First-principles data

- Mg3BN3 (space group P63/mmc), As substituting for Mg (4-fold site), 1 in 18: GGA-PBEsol substitution energy 4.72 eV
- PdAg$_{4}$Sn(010) slab (space group C2/m), film thickness 6.4 Å: GGA-PBEsol work function 4.46 eV
- CaAl$_{2}$Se$_{2}$Te$_{2}$ (space group Cccm): HSE06+BSE refractive index at 589 nm with excitons 2.872
- CaRhN (space group P4$_{2}$/mmc), neutral C at an interstitial site, 24-atom simulation cell, with respect to the elemental phases: r²SCAN defect formation energy 1.72 eV
- OsTlO3 (space group R-3), (11-20) surface, 5.4 Å film: HSE ionization energy 3.74 eV
- HfZrIr$_{3}$W (space group R3m): GGA-PBEsol transverse speed of sound in a polycrystal 2.687 km/s, elastic Debye temperature 349.0 K
- CdGePAs (space group Cc), substitutional Se impurity at the P site, sublattice concentration 1/8: DFT-LDA (remark: doubtful: it includes the strain energy of another functional's geometry) substitution energy 0.26 eV
- rocksalt sodium bromide: GGA-PBEsol highest zone-centre vibration of the computed cell 150.9 cm⁻¹
- bridgmanite (magnesium metasilicate), substitutional Cr impurity at the Mg site, sublattice concentration 1/8: HSE (remark: doubtful) theoretical widest gap near the Fermi level 3.919 eV; vs lab value: undoped MgSiO3 (enstatite, Pbca): band gap = 8.8 eV (300 K, normal-incidence specular reflectance)
- V$_{2}$ReMoS$_{8}$ (space group Pmm2), neutral O at an interstitial site, 24-atom supercell: r²SCAN density of states within about 0.4 eV of the Fermi level 0.310 states/eV per atom
- Rb$_{3}$Ag$_{3}$SbSe$_{8}$ (space group P1), small pair separation: DFT-LDA (remark: doubtful: it includes the strain energy of another functional's geometry) interaction energy of the pair (negative for attraction) 0.119 eV
- BZO (space group I4/mcm), substitutional Ir impurity at the Zr site, sublattice concentration 1/6: r²SCAN substitution energy 8.90 eV
- IrNiSe$_{4}$ (space group C2/m), neutral Ir vacancy, 36-atom simulation cell, with respect to the elemental phases: rVV10 (remark: doubtful: the cell, or its vacuum, may be too small for this result) defect formation energy 1.54 eV
- Sc6Sb3AsSe2 (space group C2/m), neutral Se-on-Sc antisite (site 1 of 2), 36-atom cell, from the pure elements: r²SCAN defect formation energy 3.58 eV
- CoNi3Cu2 (space group Pmn21), (100) surface, 6.2 Å film: GGA-PBEsol density of states within about 0.2 eV of the Fermi level 1.211 states/eV per atom, spin polarisation near the Fermi level -70.25 %, largest spin moment on one atom 1.949 μB
- Ca$_{2}$PdAu(110) slab (space group Fm$\bar{3}$m), film thickness 10.0 Å: r²SCAN mean distance to the nearest neighbour 2.936 Å, distance between the film's outermost nuclei 7.755 Å, shortest distance between two atoms 2.873 Å
- Hf$_{3}$TaSe$_{8}$ (space group P$\bar{3}$m1): r2SCAN+rVV10 density of states within about 0.4 eV of the Fermi level 0.241 states/eV per atom
- TiVPtSe$_{6}$ (space group Cm), two-dimensional structure, 2 layers thick: HSE06+D3(BJ) (remark: doubtful: the run may have ended in a false, metastable or unconverged electronic or spin state) theoretical band gap 0.00 eV
- Sc4RhNi2 (space group R-3m): HSE theoretical band gap 0.00 eV
- CuZnBi (space group Cmcm), sheet, 2 layers: r²SCAN density of states within about 0.2 eV of the Fermi level 0.243 states/eV per atom
- Ta$_{2}$W$_{3}$Mo$_{2}$ (space group C2/m), substitutional Hf impurity at the Ta site, sublattice concentration 1/8: r2SCAN+rVV10+SOC substitution energy 0.78 eV
- Sc$_{4}$ZrN$_{4}$ (space group I4/m), neutral Zr vacancy, 36-atom simulation cell, with respect to the elemental phases: PET-OMat-S (machine-learned potential) defect formation energy 2.84 eV
- Sr$_{4}$Nb$_{3}$SbO$_{14}$ (space group Cm): r²SCAN volume 14.0 Å³/atom
- PdTe2 (space group P-3m1), I substituting for Te, 8.33% I: PBEsol+DMFT largest lasting moment of a d shell in the paramagnet 0.042 μB, largest instantaneous moment of a d shell 0.821 μB
- OsO$_{2}$Cl$_{2}$, two-dimensional structure: GGA-PBEsol work function 6.92 eV
- MnIr$_{4}$ (space group I4/m): MACE-MPA-0 (machine-learned potential) (remark: not the ground state) elastic constant C44 213.8 GPa, Poisson's ratio (Hill average) 0.265, longitudinal speed of sound in a polycrystal 5.405 km/s, transverse speed of sound in a polycrystal 3.056 km/s, elastic Debye temperature 419.3 K
- PtVMoSe$_{6}$ (space group Cm): r2SCAN+rVV10+SOC energy of formation -0.59 eV/atom
- brownmillerite dicalcium aluminate, substitutional Sr impurity at the Ca site, sublattice concentration 1/8: r²SCAN substitution energy 0.54 eV
- B2NP (space group Pmn21), (100) surface, 7.2 Å film: r2SCAN+D3(BJ)-ATM electron affinity 3.94 eV
- HfV$_{6}$Ge$_{6}$(10$\bar{1}$1) slab (space group P6/mmm), film thickness 11.7 Å: r²SCAN surface energy 1.99 J/m2
- wurtz-stannite Cu$_{2}$CdSiSe$_{4}$: HSE theoretical widest gap near the Fermi level 1.583 eV, theoretical gap between filled and empty levels 1.583 eV
- LiBa2AlS4 (space group P21/m), P substituting for S (site 1 of 3), 1 in 16: GGA-PBEsol theoretical widest gap near the Fermi level 1.206 eV, theoretical gap between filled and empty levels 0.288 eV